1. Cu2Ga2Se3S in C2: r²SCAN's bands fitted to HSE06's (with spin-orbit coupling) input bandgap (HSE06+SOC) 1.57 eV
2. CaCd2Se3 in Imm2: r²SCAN's bands fitted to HSE06's (with spin-orbit coupling) input bandgap (HSE06+SOC) 2.28 eV
3. ZnInAsSe in Pmn21, temperature: 900, bands: hse06, carriers: electrons, doping: 19: r²SCAN's bands fitted to HSE06's (with spin-orbit coupling) input bandgap (HSE06+SOC) 1.02 eV
4. Zn2SnGeAs4 in I-4: r²SCAN's bands fitted to HSE06's (with spin-orbit coupling) input bandgap (HSE06+SOC) 0.82 eV